{"compound": "Ba3Se2Po", "space_group": "P-3m1, #164", "system": "neutral Se on the Po site, 24 atoms/cell", "method": "DFT (r2SCAN)", "average outward displacement of the defect's nearest neighbors [Å]": -0.113, "maximum host-atom displacement [Å]": 0.114}
{"compound": "In7P2As2Sb3", "space_group": "P1, #1", "system": "neutral As vacancy defect (site 1 of 2), 28 atoms/cell", "method": "DFT (r2SCAN)", "average outward displacement of the defect's nearest neighbors [Å]": -0.203, "maximum host-atom displacement [Å]": 0.862}